With LDA, we obtain for lead replacing thallium in Pt$_5$TlSi in P4/mmm (+2.25% biaxial strain in the (001) plane (indexed on the ordered cell), 1 in 4) (remark: doubtful: it includes the strain energy of another functional's geometry) a substitution energy of -0.36 eV. Calculations on nitrogen replacing oxygen in MgO in I4/mmm (-1.2% (001) epitaxial strain, dopant fraction 1/16) with GGA-PBE yield a substitution energy of 6.02 eV. Calculations on molybdenum replacing niobium in TiNbCo$_4$ in F-43m (1/4 substitution) with SevenNet-l3i5 (machine-learned potential) yield a substitution energy of 0.30 eV. Calculations on aluminum replacing germanium in Ge$_2$SiC in P-4m2 (1/16 substitution) with GGA-PBEsol yield a substitution energy of -0.45 eV. With GGA-PBEsol, we obtain for zirconium replacing strontium in SrAl$_4$ in I4/mmm (1/5 substitution) (remark: doubtful: it includes the strain energy of another functional's geometry) a substitution energy of 2.01 eV. Calculations on phosphorus replacing oxygen (site 4 of 4) in BaSrTi$_2$O$_6$ in Pm (1/18 substitution) with GGA-PBEsol yield a substitution energy of 7.58 eV. With GGA-PBEsol, we obtain for silver replacing sodium (site 3 of 3) in Na$_3$BiO$_4$ in P2/c (1/12 substitution) a substitution energy of 2.80 eV. With r²SCAN, we obtain for indium replacing germanium (site 1 of 12) in Ge$_3$C in Cm (1/36 substitution) a substitution energy of -1.07 eV. Calculations on sulfur replacing nitrogen in Ga$_2$NP in P3m1 (1/9 substitution) with GGA-PBEsol (remark: doubtful: it includes the strain energy of another functional's geometry) yield a substitution energy of -0.80 eV. With GGA-PBEsol, we obtain for Cu substituting for Ni in NiZnAl4 in I422 (1 in 4) a substitution energy of 0.92 eV. With PBE+D3(BJ), we obtain for As substituting for Se in InGa3SeS3 in P3m1 (1 in 4) a substitution energy of 1.70 eV. With MACE-MPA-0 (machine-learned potential), we obtain for germanium replacing nitrogen in AcN in P6$_3$mc (1/24 substitution) a substitution energy of 2.37 eV. Calculations on antimony replacing lead in PbCdSSe in R3m (1/7 substitution) with GGA-PBEsol (remark: doubtful) yield a substitution energy of 1.04 eV. With GGA-PBE, we obtain for In substituting for Si in WSiC2 in P63mc (1 in 8) a substitution energy of 2.35 eV. Calculations on niobium replacing tungsten in ZrW$_2$ in Fd-3m (1/16 substitution) with optB88-vdW (remark: doubtful: it includes the strain energy of another functional's geometry) yield a substitution energy of 0.29 eV. Calculations on Ge substituting for Al in wurtzite AlN in P63mc (under +2.4% of biaxial strain in the (0001) plane, 1 in 36) with SevenNet-l3i5+D3(BJ) (machine-learned potential) yield a substitution energy of 2.87 eV.